With r²SCAN+rVV10, we obtain for the band of the Si-O stretch of O bonded to Si and Y (the lower in wavenumber of 2 such; one mode per cell) at the reacting site after the step Y-O-H* + HfCl4 → Y-O-HfCl3* + HCl (earlier: YCp3 binds at O-H and loses Cp as CpH, then H2O replaces the grafted group's Cp with OH, releasing CpH (twice)) on (101) surface of α-cristobalite SiO2 with 4.9 Q³ silanols/nm² (computational cell 1.6 nm² in area) (remark: one OH had gained or lost an atom beforehand, which the equation doesn't show; the product may have lower forms) an average length of the stretching bonds of 1.584 Å and a Cartesian harmonic force constant k coupling the two atoms along their bond of 32.2 eV/Å².